Calculated properties

crystal & symmetry & case & method & work function [eV] \\
\hline
TcNbB₃(010) surface & Cmcm & - & DFT (r2SCAN) & 4.47 \\
ReRuOsB6 & P-3m1 & (01-12) surface & DFT (r2SCAN) & 5.01 \\
PtGeTe(010) surface & Pca2₁ & - & r²SCAN+rVV10 & 5.09 \\
low-temperature phase MnBi & P63/mmc & (11-20) surface & DFT (r2SCAN) & 4.28 \\
BaAu2Ga2 & I4/mmm & (001) surface & r²SCAN+rVV10 & 1.87 \\
AlZr₂N MAX phase(213̄0) surface & - & - & DFT (r2SCAN) & 3.09 \\
WMo6 & R-3m & (10-17) surface & r²SCAN+D4 & 4.55 \\
Ti₃Li₂Sb₃(213̄0) surface & P6₃/mcm & - & DFT (r2SCAN) & 4.70 \\
ReNbTa(110) surface & I4mm & - & DFT (PBEsol) & 4.57 \\
epsilon-Ni₃N(202̄1) surface & - & spin polarisation off & DFT (r2SCAN) & 4.67 \\
AlGa₂Ni₂(011̄1) surface & P3̄m1 & spin polarisation off & DFT (r2SCAN) & 4.50 \\
PdBa₂(100) surface & P4₂/mnm & - & DFT (PBEsol) & 2.11 \\
Ag₂Ba(112̄2) surface & P6/mmm & - & DFT (r2SCAN) & 2.64 \\
Ta3Sb & Pm-3n & (211) surface & DFT (r2SCAN) & 3.82 \\
CoFeGe₂(101̄) surface & P2₁ & - & DFT (r2SCAN) & 4.75 \\
CsCl-type InPd(110) surface & - & - & DFT (r2SCAN) & 4.55 \\
Sc₂OS(101̄0) surface & P6₃/mmc & - & r²SCAN+rVV10 & 3.16 \\
Hf₃GeN(131) surface & Cmcm & - & DFT (r2SCAN) & 3.78 \\
Zn₃Au₂(010) surface & Cmcm & - & r²SCAN+rVV10 & 4.68 \\
Sr3Ru2O7 & Ccce & (010) surface & DFT (r2SCAN) & 1.95 \\
ScMnCo4Al2 & R-3m & (11-20) surface & DFT (r2SCAN) & 4.52 \\
TmS(100) surface & Fm3̄m & - & r²SCAN+rVV10 & 2.37 \\
CrSi₁₂As₆(21̄1̄9) surface & R3̄ & - & DFT (r2SCAN) & 5.05 \\
Sc₁₂ZnN₁₃(001) surface & I4/m & - & DFT (r2SCAN) & 4.19 \\
Rh3Sn2Bi & P6/mmm & (20-23) surface & DFT (r2SCAN) & 4.52 \\
Cu₄KTe₂S(103) surface & P4/mmm & - & DFT (PBEsol) & 4.03 \\
Li2MgGa4 & P63/mmc & (11-20) surface & DFT (r2SCAN) & 4.08 \\
NiNdSb₂(201) surface & P4/nmm & spin polarisation off & DFT (r2SCAN) & 4.36 \\
Rh3Sn2Si & P-62m & (0001) surface & DFT (r2SCAN) & 4.57 \\
Cu3Sn2Sb & P63/mmc & (10-13) surface & DFT (r2SCAN) & 4.39 \\
AgIr3O8 & C2/m & (201) surface & DFT (r2SCAN) & 6.54 \\
HgNi(110) surface & Pm3̄m & spin polarisation off & DFT (r2SCAN) & 4.71 \\